intermetallic HfPd2Ag (space group I4/mmm, no. 139) was studied in r2SCAN meta-GGA, where its formation energy from the elements equals -0.59 eV per atom.

Within HSE06 hybrid DFT, Rb2CdZnP2 (rubidium cadmium zinc phosphide) (space group P-6m2, no. 187) is found to have a formation energy from the elements of -0.39 eV per atom.

intermetallic NbCuAg (space group P6_3/mmc, no. 194) was studied in HSE06 hybrid DFT, where its formation energy from the elements equals 0.19 eV per atom.

Within GGA-PBEsol, intermetallic CaMg2Bi2 (space group P-3m1, no. 164) is found to have a formation energy from the elements of -0.57 eV per atom.

Within SCAN, TaW2MoP4 (tantalum tungsten molybdenum phosphide) (space group Pmm2, no. 25) is found to have a formation energy from the elements of -0.55 eV per atom.

Within DFT-LDA, intermetallic VPd6In (space group P4/mmm, no. 123) (remark: doubtful: it includes the strain energy of another functional's geometry) is found to have a formation energy from the elements of -0.37 eV per atom.

CuAlSn2O6 (copper aluminum tin oxide) (space group R3, no. 146) was studied in HSE06 hybrid DFT, where its formation energy from the elements equals -1.70 eV per atom.

Ga3BNAs3 (space group Amm2, no. 38) was studied in PET-OMAD-S (machine-learned potential), where its formation energy from the elements equals -0.16 eV per atom.

Within GGA-PBEsol, GaAlIn2Sb4 (gallium aluminum indium antimonide) (space group Cm, no. 8) is found to have a formation energy from the elements of -0.09 eV per atom.

Sb3AsO4F4 (space group P1, no. 1) was studied in rVV10, where its formation energy from the elements equals -1.82 eV per atom.

CdNaClBr2 (space group P2_1/m, no. 11) was studied in MACE-MPA-0 (machine-learned potential), where its formation energy from the elements equals -1.36 eV per atom.

Au2AgLiNa2C6 (space group C2, no. 5) was studied in r2SCAN meta-GGA, where its formation energy from the elements equals 0.21 eV per atom.

Within r2SCAN meta-GGA, intermetallic Y2WMo (space group P4mm, no. 99) is found to have a formation energy from the elements of 0.23 eV per atom.

Within r2SCAN meta-GGA, Zn2GaAl (space group C2/m) is found to have a formation energy from the elements of 0.07 eV per atom.

Within LAK, BaAuO4 (barium gold oxide) (space group P-1, no. 2) (remark: doubtful: it includes the strain energy of another functional's geometry) is found to have a formation energy from the elements of -1.17 eV per atom.

Ag2K6IBr3 (space group C2, no. 5) was studied in PET-MAD-S 1.6 (machine-learned potential), where its formation energy from the elements equals -1.26 eV per atom.